Simulation summary

Calculations on AgSbCl4 (C2/c) with r²SCAN+rVV10 yield a nearest neighbours (Sb–Cl) of 2.43 Å and a nearest neighbours (Ag–Cl) of 2.68 Å.
Calculations on Y4IrSe2S (Imma) with r2SCAN yield a nearest neighbours (Y–Ir) of 2.73 Å, a nearest neighbours (Y–S) of 2.82 Å and a nearest neighbours (Y–Se) of 2.91 Å.
With r2SCAN, we obtain for Ba2Au6ZnSi (Fm-3m) a nearest neighbours (Au–Si) of 2.44 Å, a nearest neighbours (Au–Zn) of 2.52 Å and a nearest neighbours (Ba–Au) of 3.51 Å.
With r2SCAN, we obtain for ZrTi6Sn4 (R-3m) a nearest neighbours (Ti–Ti) of 2.79 Å, a nearest neighbours (Ti–Sn) of 2.85 Å and a nearest neighbours (Zr–Sn) of 2.85 Å.